thallium copper oxide (TlCuO) (space group Pnma) | r2SCAN+U | E_f: -0.60 eV per atom
Cs4Al2O6 (space group C2) | r2SCAN0 | E_f: -2.18 eV per atom
2H-moly disulfide | r2SCAN+D4 | E_f: -0.99 eV per atom; vs experiment: formation enthalpy -275.31 kJ/mol, or -0.95112 eV/atom (298 K)
TiLiOF3 (space group P21) | r2SCANh | E_f: -3.50 eV per atom